## 8-formula-unit cell of brookite TiO$_{2}$ with 1 Sn substituted for Ti, unstressed
HSE06 on r²SCAN+rVV10 geometries results
remark: the same calculation in r2SCAN+rVV10 missed its lab check; these methods wrongly put other TiO2 phases below rutile; the brookite cell's phonons weren't tested
energy with the rutile phase taken as zero: -19.4 meV per formula unit

## clean Pd(111), surface Pd atom (bonded to 9 Pd, and to Cl and Mo of the adsorbate; 0.1 Å above the adsorbate-free surface's top heavy atom) beside the adsorbed product of the step MoO2Cl2 → MoO2Cl* + Cl*, areal coverage of 0.95 per square nanometer
r²SCAN+rVV10 results
remark: the product may have lower forms
minimum Pd–Pd bond length: 2.73 Å
longest Pd–Pd bond length: 2.84 Å
r(Pd_surf–Cl_ads): 2.60 Å
r(Pd_surf–Mo_ads): 2.78 Å

## Ti at the (11-21)[1-100] symmetric tilt grain boundary in hcp Ru, 1.19 solute atoms per nm²
DFT-r2SCAN results
remark: this method missed its lab check
segregation energy at the most stable site, relative to the most stable site in bulk Ru (negative = bound): -0.43 eV

## amorphous AlOF, reaction Al(HCOO)* + 2 F* → Al vacancy + AlF2(HCOO)(g) at a top Al atom (originally bonded to 4 F and 2 O), in a rebuilt form of the surface, 1.39 nm² cell
ωB97M-V//r²SCAN+rVV10 results
remark: not checked against measurements; one site of one small amorphous model
desorption energy (E$_{des}$) of the etch product: 5.90 eV

## surface reaction SiI$_{2}$N(CH$_{3}$)$_{2}$(ad) → N(CH$_{3}$)$_{2}$(ad) + SiI$_{2}$(ad) on Si-terminated MoSi$_{2}$(10-11) (hexagonal phase)
r²SCAN+rVV10//rev-vdW-DF2 results
remark: the same calculation in rev-vdW-DF2 missed its lab check; the barrier may be too low, as DFT didn't follow the whole path
forward barrier E$_{a}$,fwd, referenced to the adsorbed reactant: 0.42 eV

## SiO$_{2}$/Si(001), O atom (bonded to 2 Si at 1.64 to 1.66 Å with an angle of 134°; 2.7 Å from the defect's centre; 3.1 Å into the amorphous SiO2 from the interface) at an O vacancy (charge 0; 5.3 Å into the amorphous SiO2 from the interface) in a stack
PBEsol ΔSCF on HSE06 geometries results
remark: atoms' shifts narrowly missed their lab check; one small model of the interface
O 1s CLS vs. the same atom with the defect absent: -0.30 eV
initial-state O 1s binding energy shift relative to the same atom in the defect-free structure: -0.12 eV
ΔE$_{B}$^final(O 1s), screening term only, vs. the same atom without the defect: -0.18 eV

## a free-standing (001) film of 6 cation layers cut from monoclinic (P21/c) HfO2, with 2 H2O taken up on each face per 26 Å² cell
HSE06 on r²SCAN+rVV10 geometries results
remark: not checked against measurements
formation energy relative to monoclinic P21/c bulk and gas-phase H$_{2}$O at 0 K: 8.8 meV per cation

## amorphous indium gallium zinc oxide with an atomic ratio of In:Ga:Zn = 1:2:1, H atom (neighbours Zn at 1.68 Å (which has 4 O), In at 1.82 Å (5 O); nearest O at 2.45 and 2.65 Å) at an O vacancy holding one H (charge 0; as H on metal; the missing O was bonded to 1 In, 1 Ga and 1 Zn; nearest metals In at 2.0 Å, Zn at 2.1 Å, Ga at 2.5 Å, Ga at 3.2 Å and Zn at 3.5 Å)
LAK on r²SCAN geometries results
remark: not checked against measurements; a learned potential made the glass; this form is never the stable one in HSE06
isotropic hyperfine coupling a$_{iso}$(¹H): 6.1 MHz
principal hyperfine parameter A$_{ii}$ of ¹H (smallest in magnitude): 4.7 MHz
¹H hyperfine coupling tensor principal component (intermediate in magnitude): 5.5 MHz
A$_{max}$(¹H) (hyperfine principal value of largest magnitude): 8.0 MHz

## amorphous InZnO_x (In/Zn = 1/2), O atom (bonded to 2 In and 1 Zn; to 2 In and 2 Zn without the defect; 3.53 Å from the defect) at interstitial H (charge -1; as H on metal; nearest metals Zn at 1.6 Å, In at 2.3 Å, In at 2.5 Å, Zn at 2.8 Å and In at 3.1 Å)
HSE06 on r²SCAN geometries results
remark: such values missed their lab check; a learned potential made the glass; the structure isn't a minimum in HSE06; usually not the lowest form at this charge; includes a lasting rearrangement of the glass
nuclear quadrupole coupling constant C_Q of ¹⁷O: 3.46 MHz

## the reactant complex of the gas-phase protolysis MoOF4 + CH3OH → MoO(CH3O)F3 + HF, singlet
ωB97X-D3(BJ) results
entropy difference ΔS vs. free reactants (298 K, 1 bar): -143.6 J/(mol K)
net Hirshfeld charge on the first reactant moiety: -0.17 e

## amorphous In-Zn oxide (In:Zn = 1:1), Zn atom (neighbours O at 1.94, 1.97 and 2.11 Å; H at 1.77 and 1.79 Å; nearest metal In at 2.87 Å; 1.77 Å from the defect) at an O vacancy holding two H (charge 0; as two H on metals; the missing O was bonded to 3 In and 1 Zn; nearest metals Zn at 1.9 Å, In at 2.1 Å, In at 2.2 Å, In at 2.7 Å and Zn at 3.2 Å)
DFT-r2SCAN results
remark: not checked against measurements; a learned potential made the glass; with the core hole its sign may differ
initial-state contribution to the Zn 1s binding energy shift from the average over Zn atoms in the defect-free film: 0.58 eV
Zn 1s binding energy shift in the initial-state approximation, relative to the same atom without the defect: 0.64 eV

## rutile SnO$_{2}$ in P4$_{2}$/mnm, no. 136, Al$_\text{Sn}$-Va$_\text{O}$ pair, minimum-energy configuration at every charge state
HSEsol results
remark: not checked against measurements
relaxation volume for q = +1, E$_{F}$ at the VBM: -6.3 Å3
relaxation volume (charge state +1, electron reservoir at the CBM): 2.3 Å3
formation energy shift per percent of tensile biaxial (001) strain, q = +1, at E$_{F}$ = E$_{V}$: 108 meV/%
slope of defect formation energy vs. tensile strain, uniaxial stress along [100], charge +1, Fermi level at the valence band edge: 21 meV/%

## Ru(EtCp)2 adsorbed on β-Si3N4(0001) with 6.0 NH2 and 6.0 NH per nm², associative (non-dissociative) adsorption at 0.67 nm⁻²
r²SCAN+rVV10 results
substrate deformation energy E$_{def}$,sub: 0.05 eV
adsorbate contribution to the deformation energy: 0.02 eV
interaction energy of the deformed adsorbate and surface: -0.84 eV
nonlocal correlation contribution to the adsorption energy (dispersion): -0.54 eV

## Mg substitutional at the W site of freestanding single-layer 2H-WSe$_{2}$
DFT-HSE06 results
remark: such values missed their lab check
donor level (0/1+) above E$_{v}$: 0.10 eV
donor level (0/1+) below E$_{c}$: 1.97 eV
CTL (+1/0) w.r.t. vacuum: -5.37 eV
acceptor level (1-/0) above E$_{v}$: 0.92 eV
acceptor level (1-/0) below E$_{c}$: 1.16 eV
CTL (0/-1) w.r.t. vacuum: -4.56 eV

## CH$_{3}$N(C)CH$_{2}$CH$_{2}$NCH$_{2}$ adsorbed on the Al/Ni termination of NiAl(110)
r²SCAN+rVV10//rev-vdW-DF2 results
remark: the same calculation in rev-vdW-DF2 missed its lab check
formation energy w.r.t. CH$_{4}$(g) + NH$_{3}$(g) + H$_{2}$(g): 6.46 eV

## an antiparallel bilayer of SnSe2 in AbC AcB stacking, under a vertical pressure of 2 GPa, sites lettered from the bottom, anions in capitals
HSE06 on r²SCAN+rVV10 geometries results
remark: not checked against measurements
computed band gap: 1.3 eV